Simulation summary

scandium indium aluminum nitride Sc<sub>2</sub>InAlN<sub>4</sub> (P3m1); B3LYP; calculated band gap 3.1 eV
CsLi6BiO6 (R-3m); GGA-PBE; calculated band gap 1.5 eV
intermetallic Ni<sub>3</sub>In<sub>2</sub>Bi<sub>2</sub> (C2/m), +1.5% biaxial strain in the (100) plane; r²SCAN; calculated band gap 0.0 eV
AgNO<sub>3</sub> (R-3c); DFT-LDA; calculated band gap 1.4 eV
Sb<sub>2</sub>Se<sub>3</sub>, freestanding sheet, +1% biaxial strain in its plane; HSE; calculated band gap 1.2 eV
Ga<sub>2</sub>In<sub>4</sub>SbAs<sub>5</sub> (C2); GGA-PBEsol; calculated band gap 0.0 eV
potassium platinum carbide K<sub>2</sub>PtC<sub>2</sub> (P-3m1), +2% biaxial strain in the (0001) plane, other dimensions held; GGA-PBE; calculated band gap 0.9 eV
Th2Al (I4/mcm); GGA-PBEsol; calculated band gap 0.0 eV [experiment: band gap = 0 eV (C16 (Al2Cu type), a metal, no gap)]